## α-quartz SiO$_2$, Os replacing Si (OsSi), net spin moment: 2 μB for charge 0, 3 μB for charge -1, metastable defect configuration for charge 0
DD-r²SCAN results
remark: a lower electronic state was found; such values missed their lab check
vertical transition energy for radiative electron capture, initial charge state 0: 3.06 eV
vertical photoionization energy for electron emission from charge state -1: 6.06 eV
classical (Franck-Condon) emission energy for radiative hole capture at charge -1: 4.52 eV
vertical valence-band-to-defect transition energy, initial charge 0: 7.52 eV

## V_O in a-InGaZnO$_4$, realization no. 8 of the 168-atom cell
HSE06 (relaxed in HSE06) + transition-state theory with r²SCAN prefactors results
remark: a learned potential made the glass; not checked against measurements; corrected for the glass's own relaxation; a lower path may be missing
activation energy E$_a$ for diffusion of the defect with charge +2 between 100 and 400 °C: 1.39 eV
log10 of the pre-exponential factor of the diffusion coefficient in cm²/s, q = +2, from 100 to 400 °C: -1.3

## the reaction Mo((CH3)3CN)2(N(CH3)2)2(g) + 12 HCOOH(g) → Mo(s) + 24 CO(g) + 27 H2(g) + 2 N2(g)
ωB97M(2) with measured sublimation enthalpies results
remark: the same calculation in ωB97M-V missed its lab check
Δ$_r$H(298 K): 21.36 eV

## diamond-cubic Ge (Fd-3m), B on Ge's site next to interstitial H, at the measured lattice, charge 0
r2SCAN results
remark: such values missed their lab check; one k-point can split like atoms by about 0.3 eV
initial-state Ge 2p core-level binding energy shift relative to the pristine crystal, averaged over 3 atoms at 2.4 Å from the defect center (lower value of 2 inequivalent site types at that distance): -0.10 eV
Ge 2p BE(defective) − BE(pristine), initial state only, single atom, higher-valued of 2 kinds of site at 2.4 Å from the defect centre: 0.66 eV
mean initial-state Ge 2p binding energy shift of 3 atoms at 3.8 Å from the defect centre, relative to the pristine crystal: 0.11 eV
mean initial-state Ge 2p binding energy shift of 4 atoms at 3.9 Å from the defect centre, relative to the pristine crystal: -0.01 eV
mean initial-state Ge 2p binding energy shift of 3 atoms at 4.3 Å from the defect centre, relative to the pristine crystal: -0.08 eV

## AlMeCl2 adsorbed on hydroxylated monoclinic HfO2(-111), with 2.3 terminal OH and 2.3 bridging OH per nm², not dissociated, surface concentration 0.76E14 cm-2
r²SCAN+rVV10 results
remark: a bond of the surface opens
d$_{min}$(Cl_ads-Hf_surf): 2.58 angstrom
d$_{min}$(Al_ads-O_surf): 1.83 angstrom
length of the shortest O-H···Cl H-bond, measured from the surface H atom to the acceptor: 2.25 angstrom
largest change in d(Al–Cl) from the free to the adsorbed molecule: 0.271 angstrom
largest change in d(Al–C) from the free to the adsorbed molecule: 0.039 angstrom
largest change in d(C–H) from the free to the adsorbed molecule: 0.006 angstrom

## beta-SiC, interstitial P ($\mathrm{P_{i}}$), +5 charge state, 1 × 10²⁰ defects per cm³, excluding phonon scattering by free carriers
HSE06 (partly with r²SCAN force constants) + T-matrix and Boltzmann transport results
remark: the same calculation in r2SCAN missed its lab check on dopants that give free carriers; the defect's scattering is probably a little low; may not be converged in the phonon mesh
lattice thermal conductivity κ$_L$ at 300 K with the defect modeled as a massless force-constant perturbation: 281 W/(m·K)

## Mo-substituted Cu(100) (one host atom replaced in the top layer)
r²SCAN+rVV10 on rescaled rev-vdW-DF2 geometries results
remark: the same calculation in rev-vdW-DF2 missed its lab check on pure metals; magnetic, but relaxed without spin
energy to replace one copper atom with molybdenum using the elemental solids as reservoirs: 2.64 eV
segregation energy ΔE$_{seg}$ referenced to a like site 5.4 Å beneath the surface (negative values favour this site): 0.79 eV

## polar orthorhombic (Pca21) HfO$_2$ with Sr on 3.12% of the cation sites and compensating vacancies on 1.56% of the O sites, ε = +2% (biaxial), (111) film, Hf$_{31}$SrO$_{63}$ SQS supercell, uniform P reversal, oxygen moving across the cation planes via a Pbcm structure
r²SCAN+rVV10 results
volume per cation site at the transition state: 33.57 Å3
theoretical band gap (at the transition state): 4.0 eV